First-principles data

- Y2Ni3CuSi4 in #115: r²SCAN ρλ figure of merit along the worst transport axis 18.1 ×10⁻¹⁶ Ω m²